Calculated properties

Compound	System	Theory	Remark	Migration barrier in the easiest direction minus the bulk's, plus the segregation energy [eV]
diffusion of the Si vacancy along the coincidence interface of tetragonal MoSi2(110) with N-terminated wurtzite AlN(000-1)	4:9 coincidence cell, rotation angle 0.1°, AlN strained by -2.8% and -3.1%	DFT-PBEsol	the same calculation in r2SCAN missed its lab check; an idealized interface	-0.46
diffusion of the Si vacancy along the coincidence interface of tetragonal MoSi2(110) with TiN(001)	matched at 6:12 surface cells, rotated by 1.7°, TiN strained by 2.7% and -3.8%	DFT (r2SCAN)	this method missed its lab check; an idealized interface	-1.39